Within rVV10, NbVO5 (Pmn2_1, no. 31) (remark: doubtful: the cell and its end members may not have kept one structure) is found to have an enthalpy of mixing ΔH_mix from the Pmmn end members V2O5 and Nb2O5 of 20.39 meV/atom.